SnZrSe4 (space group I-4), +2% biaxial strain in the (001) plane; DFT (PBE); harmonic mean of the directional hole effective masses: 0.992 m_0; strain energy Es: 0.282 meV/atom; average in-plane stress (tensile positive): 0.139 GPa
ordered GeSe0.5Te0.5 (space group Cm, no. 8), (010) biaxial strain, ε = +1%; r2SCAN meta-GGA; harmonic mean of the directional hole effective masses: 0.242 m_0; strain energy Es: 0.879 meV/atom; average in-plane stress (tensile positive): 0.659 GPa
BaPbZr2O6 (space group Pmm2, no. 25), ε_[001] = -1.5%, uniaxial; DFT-LDA (remark: doubtful); harmonic mean of the directional hole effective masses: 1.604 m_0
HFeO2 (space group P-1, no. 2), under 2 GPa; DFT (PBEsol); harmonic mean of the directional hole effective masses: 1.064 m_0; maximum local spin moment: 3.606 μB; vs measured: HFeO2 (goethite, Pnma) at ambient pressure: ordered moment = 3.8 μB (for Fe)
Zn4SSe2Te (space group P3m1), +1.6% biaxial strain in the (0001) plane; PBEsol+D3(BJ); harmonic mean of the directional hole effective masses: 0.274 m_0; strain energy Es: 4.041 meV/atom; average in-plane stress (tensile positive): 2.027 GPa
Sn2ZrTiO6 (space group P4/mmm); DFT (PBEsol); harmonic mean of the directional hole effective masses: 0.339 m_0
K4AgAlSn2 (space group C2/m); DFT-LDA (remark: doubtful: the gap is so narrow that the bands may be inverted); harmonic mean of the directional hole effective masses: 0.789 m_0
ScBN2 (space group P3m1, no. 156), constrained to the AlBN2 lattice; DFT (PBEsol); harmonic mean of the directional hole effective masses: 0.574 m_0
LaOBiS2 (space group P4/nmm), +1.5% uniaxial strain along [110]; PBE+rVV10L; harmonic mean of the directional hole effective masses: 1.768 m_0
BiCl3, sheet, on the lattice of YCl3; DFT (PBE) (remark: doubtful); harmonic mean of the directional hole effective masses: 4.711 m_0
Sc2InAlN4 (space group P3m1, no. 156); DFT-LDA; harmonic mean of the directional hole effective masses: 0.664 m_0
Ba2ZrTiO6 (space group Fm-3m, no. 225), ε_[111] = -1%, uniaxial; r2SCAN meta-GGA (remark: doubtful); harmonic mean of the directional hole effective masses: 1.251 m_0